We ran r²SCAN+U on Tl2NiGeO5 (space group P2/m) (remark: the magnetic order is undecided) and found that its maximum local moment m_max is 0.81 Bohr magnetons, its Js is 0.00 T, its abs((N_↑ − N_↓)/(N_↑ + N_↓)) at EF is 0.00 % and its min(E_non-FM) − EFM is -4 meV per magnetic atom. We ran DFT-r2SCAN on Co12Ni (space group R-3) and found that its maximum local moment m_max is 1.96 Bohr magnetons, its Js is 1.89 T, its abs((N_↑ − N_↓)/(N_↑ + N_↓)) at EF is 71 % and its min(E_non-FM) − EFM is 236 meV per magnetic atom. When Co5Al2Te3 (space group P-3m1) is calculated with r²SCAN+rVV10 (remark: the magnetic order is undecided), the maximum local moment m_max is 2.16 Bohr magnetons, the Js is 0.54 T, the abs((N_↑ − N_↓)/(N_↑ + N_↓)) at EF is 67 % and the min(E_non-FM) − EFM is 0.0 meV per magnetic atom. When FeCN3H6S2 (space group C2/c) is calculated with r²SCAN+rVV10, the maximum local moment m_max is 3.29 Bohr magnetons, the Js is 0.00 T and the min(E_non-FM) − EFM is -567 meV per magnetic atom. We ran DFT-r2SCAN on Pt2Au2IrO5 (space group P2/m) (remark: the magnetic order is undecided) and found that its maximum local moment m_max is 0.28 Bohr magnetons, its Js is 0.03 T, its abs((N_↑ − N_↓)/(N_↑ + N_↓)) at EF is 4 % and its min(E_non-FM) − EFM is 0.0 meV per magnetic atom. When CoNi2Zn2P2S2 (space group P1) is calculated with r²SCAN+rVV10 (remark: the magnetic order is undecided), the maximum local moment m_max is 0.92 Bohr magnetons, the Js is 0.01 T, the abs((N_↑ − N_↓)/(N_↑ + N_↓)) at EF is 5 % and the min(E_non-FM) − EFM is -1 meV per magnetic atom. When Mn2Co3Al (space group P63/mmc) is calculated with DFT-r2SCAN, the maximum local moment m_max is 3.80 Bohr magnetons, the Js is 1.92 T, the abs((N_↑ − N_↓)/(N_↑ + N_↓)) at EF is 15 % and the min(E_non-FM) − EFM is 67 meV per magnetic atom. We ran r²SCAN+rVV10 on Mn3InGaAs4 (space group P3m1) and found that its maximum local moment m_max is 4.46 Bohr magnetons, its Js is 0.00 T, its abs((N_↑ − N_↓)/(N_↑ + N_↓)) at EF is 0.00 % and its min(E_non-FM) − EFM is -214 meV per magnetic atom. When Co13O16 (space group R-3m) is calculated with r²SCAN+U, the maximum local moment m_max is 2.59 Bohr magnetons, the Js is 0.38 T and the min(E_non-FM) − EFM is -12 meV per magnetic atom. When Fe3TaSe5 (space group P3m1) is calculated with r²SCAN+rVV10, the maximum local moment m_max is 3.18 Bohr magnetons, the Js is 0.05 T, the abs((N_↑ − N_↓)/(N_↑ + N_↓)) at EF is 34 % and the min(E_non-FM) − EFM is -86 meV per magnetic atom. We ran DFT-r2SCAN on Au2RuO5 (space group Pbam) and found that its maximum local moment m_max is 0.79 Bohr magnetons, its Js is 0.00 T, its abs((N_↑ − N_↓)/(N_↑ + N_↓)) at EF is 0.00 % and its min(E_non-FM) − EFM is -16 meV per magnetic atom. We ran r²SCAN+rVV10 on Ru3Se5F2 (space group Pca21) and found that its maximum local moment m_max is 0.71 Bohr magnetons, its Js is 0.00 T and its min(E_non-FM) − EFM is -83 meV per magnetic atom. When CaMn2F6 (space group Immm) is calculated with r²SCAN+U, the maximum local moment m_max is 4.40 Bohr magnetons, the Js is 0.00 T and the min(E_non-FM) − EFM is -6 meV per magnetic atom. We ran r²SCAN+U on Zn2FeScO5 (space group Pca21) and found that its maximum local moment m_max is 3.80 Bohr magnetons, its Js is 0.00 T and its min(E_non-FM) − EFM is -133 meV per magnetic atom. When LuIrO4 (space group P21/c) is calculated with DFT-HSE06, the maximum local moment m_max is 0.80 Bohr magnetons, the Js is 0.00 T and the min(E_non-FM) − EFM is -31 meV per magnetic atom. When MnScN2 (space group P21/c) is calculated with DFT-r2SCAN, the maximum local moment m_max is 3.20 Bohr magnetons, the Js is 0.00 T, the abs((N_↑ − N_↓)/(N_↑ + N_↓)) at EF is 0.00 % and the min(E_non-FM) − EFM is -99 meV per magnetic atom.